DFT results

| formula | symmetry | case | functional | remark | result |
|---|---|---|---|---|---|
| CaGe(SO$_{4}$)$_{3}$ | R3c | - | r2SCAN meta-GGA | - | mean atomic volume 13.4 Å³/atom |
| Au$_{4}$Ga$_{2}$Sn | Cmmm | 119Sn nuclear gamma resonance (NGR) spectrum | r2SCAN meta-GGA | - | Sn Mössbauer isomer shift with respect to CaSnO$_{3}$ or SnO$_{2}$ 2.83 mm/s; Sn quadrupole splitting 0.37 mm/s; zz component of the Sn electric-field-gradient tensor in its principal axis system -4.14 ×10²¹ V/m²; EFG asymmetry parameter η at the Sn site 0.72 |
| La$_{2}$YZrAs$_{4}$ | P2/m | - | r²SCAN+rVV10 | - | minimum Zr–As interatomic distance 2.81 Å; minimum Y–As interatomic distance 2.89 Å; minimum La–As interatomic distance 3.00 Å |
| Gd$_{3}$LuV$_{4}$O$_{16}$ | C222 | - | r2SCAN meta-GGA | - | 4f orbital population per Lu atom (occupied states) 14; centre of gravity of the occupied Lu 4f states with respect to the top of the valence band -1.60 eV; 3d orbital population per V atom (occupied states) 2.9; centre of gravity of the occupied V 3d states with respect to the top of the valence band -2.99 eV; 2p orbital population per O atom (occupied states) 4.8; centre of gravity of the occupied O 2p states with respect to the top of the valence band -1.93 eV |
| Mg$_{2}$GaSn | P4/mmm | - | r2SCAN meta-GGA | - | wavelength of the reflectance dip 720 nm; reflectance at the local minimum of the reflection spectrum 62 % |
| Mo$_{4}$GaSiC$_{2}$ | P$\bar{6}$m2 | - | r2SCAN meta-GGA | - | Mo 4d contribution to N(E$_{F}$) in states per eV per Mo atom 0.81; Ga 4s contribution to N(E$_{F}$) in states per eV per Ga atom 0.082; Ga 4p contribution to N(E$_{F}$) in states per eV per Ga atom 0.19; Si 3p contribution to N(E$_{F}$) in states per eV per Si atom 0.18; C 2p contribution to N(E$_{F}$) in states per eV per C atom 0.12 |
| VS$_{3}$O$_{9}$ | Cc | - | r²SCAN+U | - | maximum sphere-projected spin moment 2.02 μ_B; E(best non-AM order) − E(best AM order) -0.5 meV per magnetic atom |
| Pd$_{6}$Ge$_{2}$S | P$\bar{6}$2m | - | r2SCAN meta-GGA | - | formation energy per atom -0.38 eV atom⁻¹ |
| Sr$_{3}$LaPd$_{4}$ | P4/mmm | - | r2SCAN meta-GGA | - | mean atomic volume 25.4 Å³/atom |
| C$_{13}$H$_{12}$Cl$_{2}$FeN$_{3}$O$_{3}$ | P$\bar{1}$ | - | r²SCAN+rVV10 shifted to the HSE06 gap | - | n(589 nm) at 45° from the a axis 1.61; real part of the refractive index at 589 nm with the electric field 30° off the b axis 1.89; principal index of refraction at λ = 589 nm with vibration direction 24° from c 1.94 |
| AgZn$_{4}$Al$_{5}$ | C2/m | - | r2SCAN meta-GGA | - | 4d orbital population per Ag atom (occupied states) 9.7; centre of gravity of the occupied Ag 4d states with respect to the Fermi energy -6.00 eV; 3d orbital population per Zn atom (occupied states) 9.9; centre of gravity of the occupied Zn 3d states with respect to the Fermi energy -7.97 eV; 3p orbital population per Al atom (occupied states) 2.6; centre of gravity of the occupied Al 3p states with respect to the Fermi energy -4.40 eV |
| Dy$_{2}$SiAt$_{2}$ | R$\bar{3}$m | - | r²SCAN+rVV10 shifted to the HSE06 gap | 4f levels left out | calculated optical absorption onset relative to E$_{g}$ 0.47 eV; threshold energy for direct absorption of 10 per micrometer 0.88 eV; limiting efficiency of a 0.5-micrometre-thick solar cell based on the direct absorption spectrum 5.8 % |
| Ba2AgAu6Ga | R-3m | - | r2SCAN meta-GGA | - | zz component of the Ga electric-field-gradient tensor in its principal axis system 6.90 ×10²¹ V/m²; EFG asymmetry parameter η at the Ga site 0.00; unsigned quadrupole coupling constant (QCC) of Ga 28.5 MHz; highest zero-field quadrupole resonance frequency of the Ga nuclei 14.3 MHz |
| Rb$_{2}$Er$_{2}$TeS$_{6}$ | C2/m | - | HSE06 hybrid DFT | 4f levels left out | calculated E$_{g}$ 3.13 eV |
| RbThS$_{2}$F | P2$_{1}$/m | - | r²SCAN+rVV10 | - | 4p orbital population per Rb atom (occupied states) 6.0; centre of gravity of the occupied Rb 4p states with respect to the top of the valence band -9.19 eV; 6d orbital population per Th atom (occupied states) 2.0; centre of gravity of the occupied Th 6d states with respect to the top of the valence band -2.86 eV; 5f orbital population per Th atom (occupied states) 0.6; centre of gravity of the occupied Th 5f states with respect to the top of the valence band -1.17 eV |
| BaNiFeF7 | Cc | - | r²SCAN+U | - | linear pressure coefficient of E$_{g}$ -27.8 meV/GPa; calculated ∂E$_{g}$/∂(ln V) 1.81 eV; calculated rate of change of the minimum vertical gap with the natural logarithm of volume 1.81 eV; volume dependence of the magnetic moment, ∂ln m/∂ln V 0.02; bulk modulus B 65.3 GPa |
| Na$_{2}$Cu(CO$_{3}$)$_{2}$·3H$_{2}$O | P2$_{1}$/c | - | r²SCAN+rVV10 | - | bulk modulus K 39 GPa |
| TiNiSi-type LaPdSn | - | - | r2SCAN meta-GGA | - | reflectance at a wavelength of 450 nm 44 %; reflectance at a wavelength of 550 nm 48 %; reflectance at a wavelength of 633 nm 43 %; reflectance at a wavelength of 650 nm 43 % |
| FeIr$_{3}$Al$_{4}$ | P4/mmm | - | r2SCAN meta-GGA | - | bulk modulus K 240 GPa |
| Rb$_{3}$Np$_{2}$O$_{5}$F$_{2}$ | I4/mmm | - | r2SCAN meta-GGA | - | basal-plane hole effective mass 5.7 m₀ |
| RbBBr$_{4}$ | Pmn2$_{1}$ | - | r²SCAN+rVV10 | - | electron effective mass for density of states calculations 1.8 m₀; conduction band effective density of states N$_{c}$ at 300 K 6e+19 per cm³; energy separation to the next conduction band 0.10 eV; hole effective mass m$_{h}$* 3.3 m₀; valence band DOS mass 6.1 m₀; valence band effective density of states N$_{v}$ at 300 K 3.8e+20 per cm³ |
| Sr$_{2}$Rh$_{4}$PtB$_{4}$ | Fmmm | - | r2SCAN meta-GGA | - | D(E$_{F}$) 0.094 per eV per atom |
| Ni6InSb | Pmm2 | - | r2SCAN meta-GGA | - | width of the photon-energy range with hyperbolic dispersion 0.00 eV; mean interband ε″ (800–2500 nm) 40 |
| Rh$_{4}$PtZn$_{5}$ | P4/mmm | - | r2SCAN meta-GGA | - | calculated E$_{g}$ 0.00 eV |